Simulation summary

[r²SCAN+U] Mg30NiO32Sr (space group P4/mmm): Mg–O nearest-neighbor distance = 1.95 angstrom, Ni–O nearest-neighbor distance = 2.10 angstrom, Sr–O nearest-neighbor distance = 2.30 angstrom
[r²SCAN+rVV10] Ca5AgCl12 (space group C2/m): saturation magnetisation μ_0M_s = 0.024 T
[r²SCAN+U] Ni5O8 (space group R-3m): effective hole mass parallel to the ab plane = 1.8 mₑ, m_h* (∥ c) = 2.9 mₑ
[hybrid DFT (HSE06)] S2SnSr (space group Pmc21): calculated E_g = 0.9 eV